DFT results

At the rev-vdW-DF2 level, the elementary step cyclo-CH(O)CHCHCHCH* → (Cp)* + O* over Rh(111) shows an O-C separation at the saddle point for the dissociating bond of 1.89 Å, a ν_imag of the transition state (magnitude, slab frozen) of 423 cm^-1, a net QTAIM charge on the adsorbate in the transition state of -0.68 e and a zero-point energy contribution to the forward activation barrier of -0.04 eV. At the r2SCAN+rVV10 level, Sc-substituted wurtzite GaN (41.7% cation-site substitution) ((0001) film, ε_xx = ε_yy = -1%, single SQS cell (Ga₂₈Sc₂₀N₄₈), single ferroelectric domain) (remark: this method missed its lab check) shows a piezoelectric strain coefficient d33,f of a clamped thin film, normal to the film plane of 6.98 pm/V. According to harmonic transition-state theory on r2SCAN+rVV10//rev-vdW-DF2, HCOOH* dissociation to COOH* + H* on F/Mo(110) with 7.1 F atoms/nm² (A = 1.12 nm²) (remark: the same calculation in rev-vdW-DF2 missed its lab check on clean surfaces' barriers; the layer rearranges into a higher form than its reference, and a lower one may exist; the barrier may be too high, as the path starts above the reactants' lowest state) has a log10(k_f/s⁻¹) at 200 °C of 9.3, a log10(k_f/s⁻¹) at 300 °C of 10.0 and a log10(k_f/s⁻¹) at 400 °C of 10.6. At the HSE06 ΔSCF on r2SCAN+rVV10 geometries level, a surface Hf atom (bonded to 3 O and 4 F, and to O of the adsorbate; 2.2 Å below the adsorbate-free surface's top heavy atom) beside intact adsorbed Mo(CO)6 on fluorinated m-HfO₂(-111) at a coverage of 18.3 F atoms nm⁻² (θ = 0.76 nm⁻²) (remark: its lab check passed, but had no case like this; the surface is metastable, as it has a lower form; a bond of the surface opens; less sure, as electrons probably drifted into a level that the hole pulls down; less sure for a transition metal in a compound) shows a ΔBE(Hf 4f7/2) vs. the substrate peak of 1.01 eV.